Compound, Symmetry, Case, Theory, Remark, Result
amorphous In-Ga-Zn oxide (In:Ga:Zn = 1:1:4), -, "O atom (neighbours Ga at 1.86 Å (which has 4 O), Zn at 1.97 Å (4 O), In at 2.06 Å (5 O)), defect-free, quenched sample 1", LAK ΔSCF on r2SCAN geometries, not checked against measurements; a learned potential made the glass, O 1s XPS binding energy shift vs. the mean over O atoms in the defect-free film 0.07 eV
"Al-substituted rutile TiO2 (16-f.u. supercell, 2 Al_Ti, 1 oxygen vacancy)", -, "lowest arrangement found, (001) film clamped to the lattice of RuO2, space group Fmm2, the ideal rutile cell's axes a ≤ b", PBEsol on r2SCAN+rVV10 geometries, not checked against measurements; the rutile cell can't hold a distortion that may lower it, average oxygen Born charge along a -2.82 e; mean Born charge of oxygen in the b direction -2.82 e; mean Z*cc(O) -3.41 e
Cu2O(100) with 5.6×10¹⁴ cm⁻² bridging OH (copper native oxide model), -, "reaction O-H* + hexyne → O-(hexyne·H)* (hexyne = 3-hexyne), 1.43 nm² supercell", r2SCAN+rVV10, this method missed its lab check on barriers; a lower path may exist, activation energy from the adsorbed state 1.24 eV; energy of the transition state with respect to the separated reactants 0.44 eV
monoclinic HfO2, P2_1/c, "tantalum interstitial, total spin moment of 0 μB in the +3 charge state and 1 μB in the +2 charge state", DD-r2SCAN, "the spin is unsure; a lower electronic state was found; the host also self-traps holes; such barriers missed their lab check, and real ones can be far lower", "ΔEb for h⁺ capture (Marcus), initial charge state +2 1.97 eV"
"AlN(0001), with OH on three in four of the top Al atoms and H2O on the rest", -, surface O atom (bonded to 2 H and Al; donating 2 H bonds to O; level with the surface's top heavy atom; one of 3 alike), r2SCAN ΔSCF on r2SCAN+rVV10 geometries, "its lab check passed, but had no case like this; the slab has an unscreened polarization field; the surface is metastable, as it has a lower form", vacuum-referenced O 1s core-level binding energy calibrated against one experimental peak 538.47 eV
isolated slab of 6 cation layers cut parallel to the (001) plane of β-Ga2O3 (space group C2/m), -, "indexed on a 12.2 × 3.0 × 5.8 Å cell, 2×1 cell, with 2 × (O replaced by 2 F) on each face per 37 Å² cell", one-shot HSE06 on r2SCAN+rVV10 orbitals and geometries, not checked against measurements; the k-mesh can miss a band edge, "mean electron affinity χ of the two faces, referenced to the bulk conduction band minimum 6.99 eV"
c-Si, -, "substitutional bismuth dopant adjacent to a nitrogen interstitial, charge 0, Cs symmetry, local vibrational mode: the highest of 3", r2SCAN, -, ν_harm(¹⁵N) − ν_harm(¹⁴N) for isotopic substitution of the defect N -27.7 cm^-1
the gas-phase reaction SnCl3(OMe) → SnCl2(OMe) + Cl, -, -, PBE0-D3(BJ), -, "R(Sn-Cl_LG) in the reactant, LG = leaving group 2.300 Å; total Wiberg-Mayer bond index to the leaving ligand 0.83; relaxed force constant of the cleaved bond, before cleavage 239 N/m; net Bader charge on the leaving group in the reactant -0.54 e; electronic dissociation energy to unrelaxed fragments 358 kJ/mol"
substitutional N at the O site in low-density amorphous InGaZnO4 (ρ = 5.53 g/cm³), -, "charge 0, with N bonded to Ga at 1.92 Å, Zn at 1.96 Å, In at 2.13 Å", r2SCAN, a learned potential made the glass, Bader charge on that N atom -1.13 e
"interstitial C near the interface of SiO2 with the polar 4H-SiC faces, (0001) and (000-1)", -, "0.6 Å into the amorphous SiO2 from interface 2, the C face, (000-1), of 4H-SiC against SiO2, bonded to 1 C + 2 O at charge +2, bonded to 1 C + 1 H + 1 O + 1 Si at charge -2", HISS, one site in one model; includes a wider rearrangement of the stack; the same calculation in HSE06 missed its lab check, U_eff = E(q+1) + E(q−1) − 2E(q) at q = +1 -1.28 eV; U_eff = E(q+1) + E(q−1) − 2E(q) at q = 0 3.94 eV
gas-phase dissociative ionization e⁻ + SiMe2(OMe)2 → SiMe(OMe)2 + CH3⁺ + 2 e⁻, -, -, CCSD(T)//ωB97X-D3(BJ), not checked against measurements, 0 K thermochemical limit for the reaction 13.90 eV
BaAs3 (barium arsenide), C2/m, "r²SCAN geometry, cell setting with c < b < a", r2SCAN with spin–orbit coupling, "without dispersion, so weakly bound layers or chains may lie too far apart; its Fermi surface is small, so slight doping could change this greatly; it has a gap, or nearly one, in some functional, so may be no metal", average carrier speed at the Fermi level 3.19 ×10⁵ m/s
"Ru(0001), with a full layer of H in fcc hollows", -, "surface Ru atom (bonded to 2 H and 9 Ru, and to N of the adsorbate; level with the adsorbate-free surface's top heavy atom; one of 2 alike) beside intact adsorbed NO, coverage 0.99 per nm²", PBEsol ΔSCF on r2SCAN+rVV10 geometries, a bond of the surface opens, Ru 3d5/2 core-level binding energy relative to EF (calibrated against one experimental peak) 279.81 eV; ruthenium 3d5/2 core-electron binding energy shift (ΔCEBE) from the same level in the substrate -0.18 eV
gas-phase dissociative ionization e⁻ + Zn(vinyl)2 → Zn(vinyl) + C2H3⁺ + 2 e⁻, -, -, r2SCAN-D4//ωB97X-D3(BJ), not checked against measurements, 0 K thermochemical limit for the reaction 12.03 eV
gas-phase dissociative electron attachment e⁻ + YMeCl2 → YMeCl + Cl⁻, -, -, CCSD(T)//ωB97X-D3(BJ), not checked against measurements, 0 K thermochemical limit for the reaction 1.84 eV
"wz-AlN:Mg,Sn with 25% Mg and 25% Sn as percentages of all cation sites", -, "cell and ions relaxed to zero stress, one Al24Mg12Sn12N48 SQS cell, single ferroelectric domain", r2SCAN+rVV10, -, clamped-ion e33 -0.44 C m⁻²; internal-relaxation part of the piezoelectric stress coefficient e33 2.05 C m⁻²; clamped-ion elastic modulus C33 390 GPa